First-principles data

Formula	Space group	System	Method	Remark	Result
Ru2Si	C2/m	(100) surface, 14.6 Å film	PET-OMAD-S (machine-learned potential)	-	surface energy per unit area 2.78 J m⁻²
Nb3Se	Pm-3n	-	rSCAN	-	calculated energy gap 0.00 eV
Al1 In3 N4	Pc, no. 7	substitutional O impurity at the N site (ON) (site 4 of 4), 1 in 16	DFT-HSE06	-	calculated largest eigenvalue gap in the neighborhood of the Fermi level 1.303 eV; calculated highest occupied to lowest unoccupied eigenvalue gap 0.000 eV
W3MoS5Te3	P1	P substituting for S (site 4 of 5), 1 in 10	rVV10	doubtful: it relaxed to a cell whose proportions differ from the given one's by over 8%	substitution energy E_sub 1.51 eV
Mg1 Rh2 Si1	Fm-3m, no. 225	-	DFT (LDA)	-	electronic DOS in a window of about ±0.2 eV centered on the Fermi energy 0.353 states/eV per atom; mean Fermi velocity ⟨vF⟩ 4.348 10⁵ m/s
corundum-type indium sulfide(11-20) surface	-	13.1 Å film	DFT-r2SCAN	-	E_vac − E_VBM 6.45 eV
C3 Ta2 V2(001) surface	C2/m, no. 12	5.0 Å film	PET-OMAD-S (machine-learned potential)	-	surface energy per unit area 2.36 J m⁻²
Co3 Si1	P63/mmc, no. 194	substitutional Ga impurity at the Si site (GaSi), 1 in 6	r2SCAN+rVV10	doubtful: the cells may be in different spin or electronic states, so their differences needn't come from the stated change	substitution energy E_sub -0.92 eV
Nb2 Pd5 Ru1	Pbam, no. 55	neutral missing Pd atom (VPd) (site 2 of 3), 32-atom cell	DFT-PBEsol	-	electronic DOS in a window of about ±0.4 eV centered on the Fermi energy 0.629 states/eV per atom
Ge1 Hf3 Si2 Ti3	P31m, no. 157	substitutional Zr impurity at the Hf site (ZrHf), 1 in 9	r2SCAN+SOC	-	electronic DOS in a window of about ±0.4 eV centered on the Fermi energy 0.602 states/eV per atom
Cd4 Se1 Te4 Zn1	Cm, no. 8	-	r2SCAN+D4	-	average electron effective mass 0.09 m0
barium manganese fluoride(010) surface	Cmc21, no. 36	22.6 Å film	HSEsol	not the ground state	CBM depth below vacuum 1.45 eV
As3 Au6 Cs2 Rb4 Sb1	Pm, no. 6	-	DFT-PBEsol	doubtful	direction-averaged hole mass mh (harmonic mean) 0.562 m0
W2Mo8Cr	C2/m	(001) surface, 13.4 Å film	DFT-r2SCAN	-	nearest-neighbor distance averaged over all atoms 2.615 angstrom; film thickness (nucleus to nucleus) 12.43 angstrom; closest atom–atom distance 2.495 angstrom
NaIn2BiI6	R3	neutral In vacancy (site 1 of 2), 30-atom cell	DFT-HSE06	-	average outward displacement of the defect's nearest neighbors -0.063 angstrom; largest displacement of a host atom 0.629 angstrom
Cl6 Na1 Tl2 Y1(11-20) surface	R-3, no. 148	3.8 Å film	DFT-HSE06	-	calculated energy gap 3.99 eV